Simulation summary

Formula  Case  Functional  Remark  Shortest O–Ta bond [Å]  Longest O–Ta bond [Å]  Surface–adsorbate O–Al bond length [Å]
a-Ta2O5 with OH coverage of 4.7 nm⁻²  surface O atom (bonded to 2 Ta, and to Al of the adsorbate; 1.9 Å below the adsorbate-free surface's top heavy atom) beside the adsorbed product of the step O-H* + AlMe2Cl → O-AlMeCl* + CH4, at a coverage of 0.79/nm²  r2SCAN+rVV10  one small patch, and a learned potential made the glass; the surface is metastable, as it has a lower form; the product may have lower forms  2.00  2.02  1.90